DD-RSH-CAM gives Pt on Zn's site in MgZn3Se4 in P-43m (an ordered alloy) a most positive thermodynamically stable charge state of 1 e and a lowest stable net charge of -2 e. r²SCAN+rVV10 gives a free-standing (111) slab of polar orthorhombic (Pca21) HfO2 with 5 cation layers (substitutional N (positive side) and F (negative side) on O sites, 1 of each per 45 Å², polar c-axis) (remark: not checked against measurements) an unsigned shear surface stress along the cell's 7.11 Å side of 0.27 N/m. DFT-HSE06 predicts that Hf on C's site in C in Fd-3m (charge -1, spin 1/2, about D2d symmetry) has an integrated spin density summed over all C sites of 0.59 electrons and an integrated spin density summed over all Hf sites of 0.41 electrons. DFT-r2SCAN predicts that a Zn atom (bonded to 4 O; 3.65 Å from the defect) at interstitial H (charge -1; as H on metal; nearest metals Zn at 1.7 Å, Zn at 1.7 Å, Zn at 2.5 Å, Zn at 2.7 Å and In at 3.0 Å) in amorphous indium gallium zinc oxide with an atomic ratio of In:Ga:Zn = 2:1:3 (remark: such values missed their lab check; a learned potential made the glass; usually not the lowest form at this charge; includes a lasting rearrangement of the glass) has a ⁶⁷Zn quadrupole coupling constant (C_Q) of 36.6 MHz and an asymmetry parameter η of the electric field gradient tensor of 0.30. RPBE at r²SCAN's lattice predicts that the S–P complex (S_C–P_Si) in 4H-SiC in #186 (4H polytype, charge state +1, point group Cs) has an average distance between the defect P atom and 3 neighboring C atoms of 1.809 Å. PBEsol at r²SCAN's lattice predicts that the H–Be complex (H_i–Be_Al) in zinc-blende AlAs in #216 (charge 0, C3v symmetry, local vibrational mode: the highest of 5, mainly a stretch of As-H) has a vibrational wavenumber in the harmonic approximation using a cell with 64 sites and a single k point of 1952 cm-1. DD-r²SCAN predicts that Fe on Ga's site next to a vacancy of Ga in wurtzite GaN in P63mc (net spin 5 μB at charge -1 and 6 μB at charge -2) (remark: may be a broken-symmetry spin state; the spin is unsure; such barriers missed their lab check, and real ones can be far lower) has a ΔE_b for h⁺ capture (Marcus), initial charge state -2 of 1.26 eV. r²SCAN on HSE06 geometries gives the K–C complex (K_i–C_Si) in α-quartz SiO2 in #154 (charge 0, spin 1/2, about C1 symmetry, nucleus: O with 1 C at 1.31 Å and 1 Si at 1.62 Å, 1.31 Å from the atom with the most spin) (remark: in a test radical the isotropic part was over 25% off the all-electron value) a ¹⁷O Fermi contact term of -81.9 MHz and an anisotropic ¹⁷O hyperfine coupling constant b (A∥ = a + 2b) of -15.1 MHz. rev-vdW-DF2 predicts that *MoOF4 → *MoOF3 + *F on Mo(110) predosed with silicon to 10.7 atoms nm⁻² (A = 1.12 nm²) (remark: this method missed its lab check on clean surfaces' barriers; it binds differently on the clean surface) has a TS energy shift, covered minus clean surface, gas-referenced of 2.67 eV. ωB97M-V/SMD//B3LYP-D4 gives the tin silicate model compound Si(OH)3-OSn(OH)3 undergoing H3PO4-facilitated Si–O hydrolysis in water (3 additional explicit water molecules, 1 M etchant, associative mechanism) (remark: this method missed its lab check; in ωB97M-V/SMD it lies below a neighboring minimum, so is no barrier from that side; includes the metal's uptake of water; the metal may hold too few waters; forms with a further bridge, which can be much lower, were left out) a Gibbs free energy change at 25 °C from the isolated reactants to the third transition state (transfer of hydrogen) of 3.7 kJ mol⁻¹. DFT-r2SCAN predicts that diamond-structure Ge (Fd-3m) in which Be replaces 1.56% of the atoms (N_Be = 6.8×10²⁰ cm⁻³) (periodically repeated neutral dopants, lattice constants fixed at the undoped r2SCAN values, no SOC, L-point conduction band edge) (remark: the same calculation in HSE06 missed its lab check) has a rigid-band blue shift of the absorption edge of the undoped host at the same hole density of 0.923 eV, a rigid-band optical mass of the undoped host at the same hole density of 0.316 m_0 and a bare plasma energy for the same number of holes in the rigid bands of the undoped host of 2.44 eV. rev-vdW-DF2 gives an ordered monolayer of the alcohol C10H5F17O (R-OH → RO* + H*, R = 1H,1H,2H,2H-perfluorodecyl, H* on a surface anion) on clean (001) surface of monoclinic ZrO2 (1-molecule cell, 3.73 molecules/nm²) (remark: this kind of calculation missed its lab check; such changes were mostly too negative; the surface may rebuild to a lower form) a work function shift relative to the uncoated surface, from the vacuum potential step in the absence of band bending of 0.70 eV. PBEsol ΔSCF on HSE06 geometries gives a C atom (bonded to 3 Si at 1.77 to 1.79 Å; 2.2 Å from the defect's centre; 0.7 Å into the 4H-SiC from the interface) at a Si vacancy with added 2 H (charge -2; 2.2 Å into the 4H-SiC from the interface) in a stack of SiO2 on 4H-SiC(11-20) (remark: atoms' shifts narrowly missed their lab check; one small model of the interface) a C 1s XPS chemical shift from the mean binding energy in the defect-free 4H-SiC interior of -2.40 eV, a C 1s initial-state shift with respect to the average binding energy in the interior of the 4H-SiC without the defect of -2.55 eV and a core-hole screening component of the carbon 1s XPS shift from the mean peak position inside the 4H-SiC without the defect of 0.15 eV. optB88-vdW//rev-vdW-DF2 predicts that the elementary step CH3CH2I* → CH3CHI* + H* on CO-covered Ru(0001) with 9.8 preadsorbed CO per nm² (A = 1.02 nm²) (remark: the same calculation in rev-vdW-DF2 missed its lab check on clean surfaces' barriers; the clean surface's value is doubtful; further bonds break past the saddle) has a TS energy shift, covered minus clean surface, gas-referenced of 1.11 eV. ωB97M-V/SMD//B3LYP-D4 gives the reaction of S(O)2(OH)(OOH) with SiH2(OH)(PH2) in water to give H2SO4 and SiH2(OH)(OPH2) (solutes in molecular (undissociated) form, 1 M in pure water, implicit solvation only) (remark: checked against only a few measurements) a free energy of reaction ΔG_r (T = 25 °C) of -421.1 kJ mol⁻¹ and an electronic reaction energy of -425.1 kJ mol⁻¹. RPBE//r²SCAN+rVV10 predicts that the etch step (*NH)2(*O)Si(OH) + HF(g) + H2O(g) → (*NH)2(*O)SiF + H2O(g) + H2O(g) (HF replacing OH, with H2O as the proton's relay) on amorphous Si2N2O with surface concentrations [NH2] = 1.7 nm⁻², [OH] = 3.4 nm⁻² and [NH] = 3.4 nm⁻² (site: Si, initial bonds: O 1.62 Å, O 1.66 Å, N 1.70 Å, N 1.73 Å, bond broken: 1.62 Å, cell area: 1.18 nm²) (remark: r2SCAN+rVV10 missed its lab check on barriers; a higher saddle may lie on the way; its edge-sharing tetrahedra may be unusually reactive; one patch of a glass that a learned potential made; one site of one small amorphous model; the saddle may be that of another motion; the surface is metastable, as it has a lower form) has an intrinsic activation barrier (referenced to the adsorbed reactants) of 1.34 eV, a relative TS energy (separated reactants = 0) of 0.49 eV, a reverse barrier from the adsorbed products of 0.87 eV and an overall energy barrier (largest increase from any state to a subsequent one, including desorption) of 1.34 eV. DFT-r2SCAN predicts that interstitial F at the Σ3 (111)[1-10] symmetric tilt grain boundary in CsCl-type RuAl (one solute atom per 0.62 nm²) (remark: not checked against measurements; the fracture surfaces are metastable; the host has moments that may be an artifact) has a solute-induced change in the work of separation per solute atom in the Rice-Wang model, solute staying where cleavage leaves it (negative = embrittling) of -2.88 eV, a Δ(2γ_int), solute left at its as-cleaved site of -0.75 J/m² and a free-surface segregation energy of an interstitial solute in bulk RuAl, solute at its post-cleavage position without relocation (negative if favourable) of -5.30 eV. DFT-PBEsol gives diffusion of the F interstitial or interstitialcy along the (10-12) twin boundary in WC-type TaN (remark: not checked against measurements) an energy of the defect at the boundary minus that of the same defect in bulk TaN of -3.42 eV. optB88-vdW on rev-vdW-DF2 geometries predicts that an ordered monolayer of the amine C4H11N (R-NH2 → RNH2*, R = butyl) on bare (100) surface of ZrN (remark: not checked against measurements; a small difference, which magnifies errors) has a ΔE_rxn per additional molecule for a coverage change from 3.18 to 3.82 nm⁻² (exothermic if negative) of -0.9 eV and a ΔE_rxn per additional molecule for a coverage change from 3.82 to 4.77 nm⁻² (exothermic if negative) of -1.2 eV. DFT-r2SCAN predicts that the vacancy–O complex (V_N–O_N) in β-Si3N4 in #176 (N sites with 3 Si ligands, mean bond length 1.73 Å, and 3 Si ligands, mean bond length 1.74 Å, net spin moment 0 μB when the charge is -2 and 1 μB when it is -3) (remark: such values missed their lab check) has an emission FWHM at 0 K for hole capture in charge state -3 of 0.55 eV. DFT-PBEsol gives the band of the wag of GeH2 bonded to Ge (one mode per cell) at the reacting site after the step Ge2H6(g) → Ge2H5* + H* (at neighbouring atoms of two dimers in one row (bare Si and bare Ge)) on silicon (001) (clean, 2x1 reconstruction) (simulation cell of 2.4 nm²) (remark: the product may have lower forms) a band position (harmonic approximation) of 471 cm-1. HISS predicts that an O interstitial (O_i) in bixbyite Y2O3 (spin state with total moment 1 μB for defect charge +1 and 0 μB for defect charge 0) (remark: such values missed their lab check) has a vertical emission energy for radiative electron capture at charge state +1 of 3.43 eV. TASK gives substitutional N on an O site near the amorphous Al2O3/amorphous InGaZn4O7 interface (interface 1, depth 0.8 Å into a-Al2O3, CN(Al) = 2, CN(Zn) = 1) (remark: one site in one model; one charge is only metastable; the glass itself may hold the carrier; the same calculation in HSE06 missed its lab check) an E(+1/0) − E_V, with E_V of amorphous InGaZn4O7 of -0.65 eV. harmonic transition-state theory on optB88-vdW//rev-vdW-DF2 predicts that the elementary step N2* → 2 N* on Ti5Si3(0001) with mixed Si/Ti termination (remark: the same calculation in rev-vdW-DF2 missed its lab check on barriers; the program warned about an electronic state; an adsorbed atom has sunk below the surface) has a log10 of the reverse rate coefficient in s⁻¹ per surface site at 300 °C, for unit coverages of the reacting species of -47.6. r²SCAN on HSE06 geometries predicts that Mn substituting for Hf (Mn_Hf) in ordered Hf0.5Zr0.5O2 in #7 (polar orthorhombic phase, Hf and Zr in alternate (001) planes, charge -1, spin 2, about C1 symmetry, nucleus: Zr with 7 O at 2.04 to 2.25 Å, 3.37 Å from the atom with the most spin) (remark: not checked against measurements) has an e²qQ/h (⁹¹Zr) of -22.4 MHz. DD-PBE0 on HSE06 geometries predicts that Y substituting for La (Y_La) in hexagonal La2O3 (charge +1, spin 1/2, about C1 symmetry, nucleus: O with 5 La at 2.77 to 2.85 Å, 1 Y at 2.92 Å and 6 O at 2.96 to 3.14 Å, with the most spin) has a ¹⁷O Fermi contact term of -35.4 MHz, an anisotropic ¹⁷O hyperfine coupling constant b (A∥ = a + 2b) of -120 MHz, a ¹⁷O NQCC of -15.4 MHz and a spin-up minus spin-down electron count in the atom's Voronoi cell of 0.842 electrons. harmonic transition-state theory on RPBE//rev-vdW-DF2 gives Co(tmeda)Cl2* + SiCl3* → Co(tmeda)Cl* + SiCl4* over Co/Si-terminated CoSi2(110) (tmeda: tetramethylethylenediamine) (remark: a lower minimum lies just before the saddle; only an estimate, as no saddle converged; further bonds break past the saddle) a log10 k_fwd (s⁻¹ per site, unit coverages) at 200 °C of 11.5, a log10 k_fwd (s⁻¹ per site, unit coverages) at 300 °C of 11.8 and a log10 k_fwd (s⁻¹ per site, unit coverages) at 400 °C of 12.0. r²SCAN+rVV10 gives a Cl atom (bonded to Ir of the surface) of reacted GaCl3 (split into Cl2Ga (on Ir) and Cl (on Ir)) on 0.25 ML O(fcc)/Ir(111)-(2×2) (adsorbate coverage of 0.98 per nm²) (remark: other products may be lower) a Cl(adsorbate)-Ir(surface) bond distance of 2.30 Å and a height along the surface normal, measured from the adsorbate-free slab's topmost heavy atom of 1.1 Å. r²SCAN ΔSCF on HSE06 geometries predicts that a Ga atom (bonded to 1 H at 1.70 Å and 4 O at 1.88 to 1.95 Å; bonded to the added H; 0.8 Å into the amorphous InGaZnO4 from the interface) at an O vacancy with added 2 H (charge +2; 1.7 Å into the amorphous InGaZnO4 from the interface) in a stack of non-crystalline Al2O3 layer over a non-crystalline InGaZnO4 underlayer (remark: atoms' shifts narrowly missed their lab check; one small model of the interface) has a Ga 2p CLS vs. the same atom with the defect absent of 0.69 eV. B3LYP-D4/C-PCM predicts that the aqueous cleavage of the Al-N bond of Al(OH)F(H2O)-NHAl(OH)2(H2O) (a cluster model of AlN) by HCl (3 further explicit waters, etchant at 1 mol/L, its parts already together, a path on which the metal first binds the new group) (remark: this method missed its lab check; the metal has fewer neighbors than in many solids, so may react far more easily than its film; the metal may hold too few waters; ωB97M-V's barriers on metals are below measured ones; forms with a further bridge, which can be much lower, were left out) has a free energy difference at 25 °C between the two points that fix the ωB97M-V barrier (upper minus lower) of 81.5 kJ mol⁻¹. LAK on r²SCAN geometries gives the F-43m AlSb host with germanium incorporated at 3.12% of the antimony lattice positions (5.4×10²⁰ cm⁻³) (periodic doping, neutral charge state, lattice vectors held at pristine r2SCAN+rVV10 values, SOC off) (remark: not checked against measurements) a dopant-induced VB edge shift (host-core reference) of 0.078 eV, a spectral weight P_Km(k) of the valence band edge state of 99 %, a fraction of the valence band edge state on germanium of 3.4 %, a host-core-aligned shift of the conduction band minimum (CBM) with doping of 0.048 eV, a spectral weight retained by the conduction band edge of 100 % and a percentage contribution of germanium to the conduction band minimum (CBM) of 0.6 %. PBEsol ΔSCF on HSE06 geometries gives an Al atom (bonded to 3 O at 1.74 to 1.82 Å and 2 Al at 2.54 to 2.84 Å; 1.5 Å from the defect's centre; 4.3 Å into the amorphous Al2O3 from the interface) at an O vacancy (charge 0; 3.7 Å into the amorphous Al2O3 from the interface) in a stack of non-crystalline Al2O3 layer over a non-crystalline SiO2 underlayer (remark: atoms' shifts narrowly missed their lab check; one small model of the interface; the frozen core made Al's shifts 12% off in test molecules) an Al 2p CLS vs. the same atom with the defect absent of -0.55 eV, an initial-state component of the Al 2p CLS vs. the same atom in the defect-free cell of -0.05 eV and a final-state term of ΔE_B(Al 2p) relative to the same atom in the defect-free model of -0.50 eV.